{"formula": "cubic BaZrO3", "sg": "Pm-3m", "case": "(110) surface, ending in half a plane of O over BaZrO", "xc": "r²SCAN", "E_surf [J m-2]": 1.35}
{"formula": "Sb₁₆Se₃", "sg": "R-3m", "case": "(10-119) surface plane, Sb₁₆Se₃ termination above Sb₁₆Se₃", "xc": "r²SCAN+rVV10", "E_surf [J m-2]": 0.48}
{"formula": "PtLaO₃", "sg": "Pbcm", "case": "(100) surface plane, LaO₂ termination above O", "xc": "r²SCAN", "E_surf [J m-2]": 0.78}
{"formula": "copper indium sulfide", "sg": "Pna2₁", "case": "(010) surface plane, S termination above CuIn", "xc": "r²SCAN", "E_surf [J m-2]": 0.48}
{"formula": "LuTlSe₂", "sg": "R-3m", "case": "(10-14) surface plane, Se termination above TlLu", "xc": "r²SCAN+rVV10", "E_surf [J m-2]": 0.52}
{"formula": "UIrGa5", "sg": "P4/mmm", "case": "(112) surface, ending in 2 Ga over UIrGa", "xc": "r²SCAN", "E_surf [J m-2]": 1.43}
{"formula": "Cu₄La₃P₄O₂", "sg": "I4/mmm", "case": "(101) surface plane, half a plane of La termination above Cu", "xc": "r²SCAN", "E_surf [J m-2]": 1.10}
{"formula": "Ti₂ZrC₂", "sg": "R-3m", "case": "(10-11) surface plane, half a plane of Zr termination above Ti", "xc": "r²SCAN", "E_surf [J m-2]": 3.00}
{"formula": "beta-hafnium", "case": "(100) surface plane, Hf termination above Hf", "xc": "r²SCAN", "E_surf [J m-2]": 1.64}
{"formula": "rock-salt strontium sulfide", "case": "(110) surface plane, SrS termination above SrS", "xc": "r²SCAN+rVV10", "E_surf [J m-2]": 1.05}
{"formula": "MnPrSi", "sg": "P4/nmm", "case": "(001) surface plane, Pr termination above Si", "xc": "r²SCAN", "E_surf [J m-2]": 0.77}
{"formula": "HgAg₂SiS₄", "sg": "I-42m", "case": "(001) surface plane, half a plane of Ag termination above 2 S", "xc": "r²SCAN", "E_surf [J m-2]": 0.31}
{"formula": "barium zinc niobate", "sg": "P-3m1", "case": "(01-12) surface plane, half a plane of O termination above BaNbO", "xc": "r²SCAN", "E_surf [J m-2]": 0.91}
{"formula": "ZrHfO", "sg": "P2₁/c", "case": "(100) surface plane, Hf termination above O", "xc": "r²SCAN", "E_surf [J m-2]": 1.91}
{"formula": "aluminum nitride", "sg": "Fm-3m", "case": "(100) surface plane, AlN termination above AlN", "xc": "r²SCAN", "E_surf [J m-2]": 1.54}
{"formula": "Au₄Mn", "sg": "I4/m", "case": "(101) surface plane, Au termination above Au and Mn", "xc": "r²SCAN", "E_surf [J m-2]": 1.28}